First-principles data

We ran r2SCAN meta-GGA on Sc2PdCuAl4 (space group No. 38) and found that its elastic modulus c44 is 61.7 GPa, its elastic modulus c55 is 74.2 GPa and its elastic modulus c66 is 106 GPa.